{"compound": "Mn5Al8", "space_group": "C2/m", "method": "DFT-r2SCAN", "bulk modulus B [GPa]": 100}
{"compound": "cubic La3SbN", "space_group": "Pm-3m", "method": "DFT-r2SCAN", "formation enthalpy [eV per atom]": -1.2}